First-principles data

Formula	System	Method	Remark	Quadrupole coupling C_Q of ¹⁷O [MHz]
amorphous InGaZnO4 with a low mass density of 5.24 g cm⁻³	O atom (bonded to 1 In, 1 Ga and 1 Zn; 2.47 Å from the defect) at interstitial H (charge +1; as a hydroxyl; nearest metals Ga at 2.3 Å, Zn at 2.6 Å, In at 2.6 Å, Zn at 3.1 Å and Zn at 3.4 Å)	LAK on r²SCAN geometries	such values missed their lab check; a learned potential made the glass	4.42